Simulation summary

formula  space group  case  theory  remark  result
monoclinic SnCdS2  C2/m  +2.4% biaxial strain parallel to (001)  r²SCAN  without LO-TO splitting  highest Γ-point phonon frequency 244 cm-1
orthorhombic SnSi3  Imm2  -0.8% strain applied along the [001] axis  mBEEF  -  average volume per atom 23.0 Å³/atom